DFT results

PET-OMAD-S (machine-learned potential) predicts that Mg<sub>2</sub>Na<sub>2</sub>AsP (space group P-4m2, #115) has an elastic constant C44 of 22.46 GPa, a Poisson's ratio (Hill average) of 0.242, a longitudinal speed of sound in a polycrystal of 5.495 km/s, a transverse speed of sound in a polycrystal of 3.206 km/s and an elastic Debye temperature of 378.1 K.

MACE-MPA-0 (machine-learned potential) predicts that the Ag-Al compound Ag<sub>4</sub>Al (space group R-3m, #166) (on the lattice of Ag4Sn) has an elastic constant C44 of 12.82 GPa, a Poisson's ratio (Hill average) of 0.336, a longitudinal speed of sound in a polycrystal of 2.691 km/s, a transverse speed of sound in a polycrystal of 1.336 km/s and an elastic Debye temperature of 164.7 K.

PET-OMat-S (machine-learned potential) gives WTa<sub>2</sub>Si<sub>3</sub>C<sub>6</sub> (space group P3m1, #156) an elastic constant C44 of 59.89 GPa, a Poisson's ratio (Hill average) of 0.301, a longitudinal speed of sound in a polycrystal of 6.404 km/s, a transverse speed of sound in a polycrystal of 3.416 km/s and an elastic Debye temperature of 494.3 K.

PBEsol predicts that rock-salt ZnTe (space group Fm-3m) has an elastic constant C44 of 18.15 GPa, a Poisson's ratio (Hill average) of 0.339, a longitudinal speed of sound in a polycrystal of 3.690 km/s, a transverse speed of sound in a polycrystal of 1.823 km/s and an elastic Debye temperature of 215.7 K. Experimentally, ZnTe (F-43m) has a Poisson's ratio of 0.31, a longitudinal speed of sound of 3.8 km/s (298 K) and a Debye temperature of 222 K.

SevenNet-l3i5+D3(BJ) (machine-learned potential) gives RhRb<sub>5</sub>TeO<sub>2</sub> (space group P4/mmm, #123) (on the lattice of Rb5RhSeO2) an elastic constant C44 of 7.27 GPa, a Poisson's ratio (Hill average) of 0.332, a longitudinal speed of sound in a polycrystal of 3.182 km/s, a transverse speed of sound in a polycrystal of 1.597 km/s and an elastic Debye temperature of 168.1 K.

PET-OMAD-S (machine-learned potential) predicts that Al<sub>3</sub>GaSbAs<sub>3</sub> (space group P3m1, #156) has an elastic constant C44 of 27.35 GPa, a Poisson's ratio (Hill average) of 0.281, a Vickers hardness (empirical estimate) of 4.673 GPa, a longitudinal speed of sound in a polycrystal of 4.895 km/s, a transverse speed of sound in a polycrystal of 2.701 km/s and an elastic Debye temperature of 309.3 K.

MACE-MPA-0 (machine-learned potential) predicts that Ba2NiAl (space group R3m) has an elastic constant C44 of 3.56 GPa, a Poisson's ratio (Hill average) of 0.345, a longitudinal speed of sound in a polycrystal of 2.275 km/s, a transverse speed of sound in a polycrystal of 1.107 km/s and an elastic Debye temperature of 108.9 K.

r²SCAN predicts that Ba<sub>2</sub>UCuO<sub>6</sub> (barium uranium copper oxide) (space group I4/m, #87) (remark: doubtful: the cell is unstable against strain in DFT) has an elastic constant C44 of 3.39 GPa and a Poisson's ratio (Hill average) of 0.416.